[r2SCAN+U] MnBa3Sb2O6 in P-3m1, #164: stiffness matrix element C11 = 152 GPa, stiffness matrix element C12 = 48.8 GPa, stiffness matrix element C13 = 31.2 GPa, stiffness matrix element C33 = 166 GPa, stiffness matrix element C44 = 37.8 GPa, stiffness matrix element C14 = 10.2 GPa
[r²SCAN] In3Rh4Nb in I4/mmm, #139: stiffness matrix element C11 = 258 GPa, stiffness matrix element C12 = 136 GPa, stiffness matrix element C13 = 152 GPa, stiffness matrix element C33 = 250 GPa, stiffness matrix element C44 = 85.3 GPa, stiffness matrix element C66 = 99.1 GPa
[r²SCAN] GaCuPtTi in F-43m, #216 (remark: elastically unstable): stiffness matrix element C11 = 175 GPa, stiffness matrix element C12 = 182 GPa, stiffness matrix element C44 = 88.7 GPa
[r2SCAN+U] CoCu2B2O6 in P21/c, #14: stiffness matrix element C46 = 30.1 GPa
[r²SCAN] AlMn2Ag2S6 in C2/m, #12: stiffness matrix element C11 = 123 GPa, stiffness matrix element C12 = 42.3 GPa, stiffness matrix element C13 = 46.8 GPa, stiffness matrix element C22 = 132 GPa, stiffness matrix element C23 = 39.4 GPa, stiffness matrix element C33 = 97.3 GPa
[r²SCAN] Li4P4O8N4H4·4H2O in P-1, #2: stiffness matrix element C24 = -6.8 GPa, stiffness matrix element C25 = -1.6 GPa, stiffness matrix element C26 = 8.8 GPa, stiffness matrix element C34 = -4.1 GPa, stiffness matrix element C35 = 2.3 GPa, stiffness matrix element C36 = -1.4 GPa
[r²SCAN] IrNbTaHf in F-43m, #216: stiffness matrix element C11 = 342 GPa, stiffness matrix element C12 = 149 GPa, stiffness matrix element C44 = 70.6 GPa
[r²SCAN] CoMgSc2C in P4/mmm, #123: stiffness matrix element C11 = 224 GPa, stiffness matrix element C12 = 19.5 GPa, stiffness matrix element C13 = 47.4 GPa, stiffness matrix element C33 = 279 GPa, stiffness matrix element C44 = 74.6 GPa, stiffness matrix element C66 = 36.0 GPa